NaLiCdGeO4 (Pc) was studied in r2SCAN, where its formation enthalpy equals -1.84 eV atom⁻¹.
Pd2 Sb1 Y1 (I4/mmm) was studied in r2SCAN, where its formation enthalpy equals -0.90 eV atom⁻¹.